{"formula": "V3Mo", "sg": "#225", "case": "point defect W_Mo, substituted fraction x = 1/8", "xc": "PET-OMAD-S (machine-learned potential)", "substitutional energy [eV]": 0.11}
{"formula": "HfNbS2Te2", "sg": "#10", "case": "two-dimensional (2D) nanosheet, 1-layer slab", "xc": "r2SCAN-L", "remark": "doubtful: it includes the strain energy of another functional's geometry", "heat of formation [eV atom⁻¹]": -1.05}